{"formula": "MnCrP₂", "sg": "P3̄m1, no. 164", "xc": "DFT (PBE)", "calculated density [g/cm³]": 5.608, "nearest-neighbor distance averaged over all atoms [Å]": 2.321, "a [Å]": 3.154, "c-axis lattice parameter [Å]": 5.803, "mean P-site bond distance (CN = 6) [Å]": 2.329}